Within r2SCAN, HfSnS₃O [Cm] (+3.6% uniaxial deformation along [010]) is found to have a volume of 21.3 Å³/atom.